Computed values

| Crystal | Space group | System | Functional | Remark | Result |
|---|---|---|---|---|---|
| chromium niobate | Cmmm, #65 | FM | r2SCAN meta-GGA | - | net moment 0.50 μB per atom |
| GaN₄ScY₂ | R-3m, #166 | -4.5% [1-100] uniaxial strain | DFT (PBEsol) | doubtful | mean electron mass 0.27 electron masses |
| Hf2ZrSiO8 | I-4m2 | - | r2SCAN meta-GGA | - | density 6.987 g/cm³; mean distance to the nearest neighbour 1.839 Å; lattice constant a 6.692 Å; lattice constant c 6.414 Å; mean distance from the Zr site to its 4 nearest neighbours 1.930 Å |
| O₄Sc₂Zn | R3m, #160 | - | DFT-LDA | - | calculated smallest direct gap 3.061 eV |
| Hf2S3Se | P3m1 | - | DFT (PBE) | - | hole mass (harmonic mean over directions) 0.300 m_e |
| K₄P₂Zn | R-3m, #166 | - | DFT (PBEsol) | doubtful | static permittivity 8.5 |
| Cd3SeTe2 | Imm2 | - | PET-MAD-S 1.6 (machine-learned potential) | - | energy of formation -0.64 eV per atom |
| Al₆CoIr₃ | P3m1, #156 | - | PET-OMat-S (machine-learned potential) | - | elastic constant C44 65.91 GPa |